Simulation summary

| Crystal | Space group | Method | Modulus of rigidity (G) [GPa] | Modulus of elasticity [GPa] | experiment |
|---|---|---|---|---|---|
| magnesium selenide (Mg3Se4) | P-3m1, trigonal | r2SCAN+rVV10 | 17 | 47 | - |
| Na3Li2BaNbNiAs4 | P1 | r2SCAN | 20 | 51 | - |
| Na3TaSeS3 | R3c, rhombohedral | r2SCAN+rVV10 | 12 | 31 | - |
| sodium cadmium phosphide (Na4CdP2) | P2_1/m, monoclinic | r2SCAN+rVV10 | 17 | 42 | - |
| TiNBr | P4/nmm, tetragonal | r2SCAN+rVV10 | 24 | 60 | - |
| sodium iodide (NaI) | P6_3/mmc, hexagonal | r2SCAN | 3 | 8 | NaI (Fm-3m): shear modulus 8.4 GPa, Young's modulus 22 GPa |
| zirconium titanium boride (Zr2TiB6) | P6/mmm, hexagonal | r2SCAN | 244 | 551 | - |
| BeGa2ThN4 | P3121 | r2SCAN | 98 | 249 | - |
| barium strontium manganese oxide (BaSr3Mn4O12) | R-3m, rhombohedral | r2SCAN+U | 126 | 307 | - |
| BaRu2B2 | I4/mmm | r2SCAN | 38 | 100 | - |
| barium lanthanum manganese selenide (BaLa2MnSe5) | I4/mcm, tetragonal | r2SCAN | 25 | 65 | - |
| Li2Ga3AlAs2Te4 | P-4m2, tetragonal | r2SCAN+rVV10 | 20 | 51 | - |
| K3Lu(AsO4)2 | P-3m1, trigonal | r2SCAN+rVV10 | 34 | 86 | - |
| HfTaPt4 intermetallic | Amm2, orthorhombic | r2SCAN | 80 | 215 | - |
| NiTeO3 | R-3 | r2SCAN+U | 20 | 49 | - |
| CuAsP | P2_1/c, monoclinic | PBEsol | 48 | 122 | - |
| VFeAl4 intermetallic | P4/mmm, tetragonal | r2SCAN | 90 | 214 | - |
| barium mercury sulfide (BaHgS2) | I4/mcm, tetragonal | PBEsol | 28 | 72 | - |
| HgHfV2O8 | I-4 | r2SCAN+U | 48 | 133 | - |
| lutetium magnesium fluoride (LuMgF5) | P2_1/c, monoclinic | r2SCAN | 26 | 69 | - |
| YZr2Co3Sb2Te | P3m1 | r2SCAN | 76 | 191 | - |
| magnesium silver boride (MgAgB) | P-3m1, trigonal | r2SCAN | 56 | 141 | - |
| Fe3NiP10Se2 | P-1, triclinic | PBEsol | 115 | 276 | - |
| beryllium cadmium zinc arsenide (BeCd2ZnAs8) | C222, orthorhombic | r2SCAN+rVV10 | 29 | 74 | - |